First-principles data

formula, case, functional, remark, result
bare monoclinic WO3(001), "ordered monolayer of the carboxylic acid C13H26O2 (R-COOH → RCOO* + H*, R = dodecyl, H* on a surface anion), 3.69 molecules per nm², 2 per cell", BEEF-vdW on rev-vdW-DF2 geometries, "this kind of calculation missed its lab check; such changes were mostly too negative; protons moved, so the layer isn't quite the equation's product", "ΔWF upon coating (vacuum-level offset, band bending not included) -1.90 eV"
α-cristobalite SiO2(101) with 4.9 Q³ silanols per nm², "ordered monolayer of the silanetriol C12H12O3Si (O-H* + R-Si(OH)3 → O-Si(OH)2R* + H2O, R = biphenyl-4-yl), 2-molecule cell, 4.9 molecules/nm²", r2SCAN+rVV10 on rev-vdW-DF2 geometries, this kind of calculation missed its lab check; such changes were mostly too negative; the silanes aren't cross-linked; includes a rearrangement of the surface, "ΔWF upon coating (vacuum-level offset, band bending not included) -0.69 eV"
pristine (110) facet of W, "ordered monolayer of the sulfonic acid C4H10O3S (R-SO3H → RSO3* + ½ H2, R = butyl), 1-molecule cell, 4.72 molecules/nm²", BEEF-vdW on rev-vdW-DF2 geometries, this kind of calculation missed its lab check; such changes were mostly too negative, work function difference (coated minus uncoated) -3.34 eV
pristine (110) facet of Mo, "ordered monolayer of the carboxylic acid C13H26O2 (R-COOH → RCOO* + ½ H2, R = dodecyl), 1-molecule cell, 4.77 molecules/nm²", optB88-vdW on rev-vdW-DF2 geometries, "this kind of calculation missed its lab check; such changes were mostly too negative; noisy by about 0.05 eV; a carboxylate has bent over, and binds through its carbon too", work function difference (coated minus uncoated) -0.83 eV
bare (101) surface of anatase TiO2, "ordered monolayer of the sulfonic acid C8H18O3S (R-SO3H → RSO3* + H*, R = octyl, H* on a surface anion), 2-molecule cell, 3.45 molecules/nm²", r2SCAN+rVV10 on rev-vdW-DF2 geometries, this kind of calculation missed its lab check; such changes were mostly too negative, "ΔWF upon coating (vacuum-level offset, band bending not included) -0.80 eV"
β-Si3N4(0001) with 6.0 OH and 6.0 NH per nm², "ordered monolayer of the silanetriol C8H20O3Si (O-H* + R-Si(OH)3 → O-Si(OH)2R* + H2O, R = octyl), 2 molecules per nm², 1 per cell", rev-vdW-DF2, this kind of calculation missed its lab check; such changes were mostly too negative; the silanes aren't cross-linked, "ΔWF upon coating (vacuum-level offset, band bending not included) -0.81 eV"
pristine (0001) facet of Co, "ordered monolayer of the phosphonic acid C11H23O3P (R-PO(OH)2 → RPO3H* + ½ H2, R = undec-10-enyl), 1-molecule cell, 3.81 molecules/nm²", r2SCAN+rVV10 on rev-vdW-DF2 geometries, this kind of calculation missed its lab check; such changes were mostly too negative, work function difference (coated minus uncoated) -1.37 eV
bare (0001)-oriented α-Al2O3 substrate, "ordered monolayer of the thiol C6HF5S (R-SH → RS* + H*, R = pentafluorophenyl, H* on a surface anion), 2-molecule cell, 2.04 molecules/nm²", rev-vdW-DF2, "this kind of calculation missed its lab check; such changes were mostly too negative; a surface atom has sunk, which raises the work function, and another form may be as low", "ΔWF upon coating (vacuum-level offset, band bending not included) 1.00 eV"
pristine (111) facet of Cu, "ordered monolayer of the alcohol C18H38O (R-OH → RO* + ½ H2, R = octadecyl), 2-molecule cell, 5.21 molecules/nm²", rev-vdW-DF2, this kind of calculation missed its lab check; such changes were mostly too negative, work function difference (coated minus uncoated) -1.47 eV
"H–Si(100)-2×1 (two H per dimer, one on each Si)", "ordered monolayer of the alkene C8H7F9 (Si-H* + R-CH=CH2 → Si-CH2CH2R*, R = 1H,1H,2H,2H-perfluorohexyl), 2-molecule cell, 2.26 molecules/nm²", r2SCAN+rVV10 on rev-vdW-DF2 geometries, this kind of calculation missed its lab check; such changes were mostly too negative, "ΔWF upon coating (vacuum-level offset, band bending not included) 0.45 eV"
pristine TiN(100), "ordered monolayer of the thiol C12H10S (R-SH → RS* + ½ H2, R = biphenyl-4-yl), 2-molecule cell, 4.48 molecules/nm²", BEEF-vdW on rev-vdW-DF2 geometries, this kind of calculation missed its lab check; such changes were mostly too negative, work function difference (coated minus uncoated) 0.80 eV
pristine (110) facet of Ta, "ordered monolayer of the phosphonic acid C4H11O3P (R-PO(OH)2 → RPO3H* + ½ H2, R = butyl), 2-molecule cell, 3.72 molecules/nm²", r2SCAN+rVV10 on rev-vdW-DF2 geometries, this kind of calculation missed its lab check; such changes were mostly too negative, work function difference (coated minus uncoated) -2.57 eV